First-principles data

PET-OMat-S (machine-learned potential) run on Rh2CuNi3 (space group Cmmm) finished: frequency of the lowest Γ-point optical mode (negative values denote imaginary frequencies) = -75.70 cm^-1
DFT (r2SCAN) run on MgScAgNi (space group F-43m, no. 216) finished: frequency of the lowest Γ-point optical mode (negative values denote imaginary frequencies) = 95.18 cm^-1, λ = 0.349, mean free path of electrons at room temperature = 7.058 nm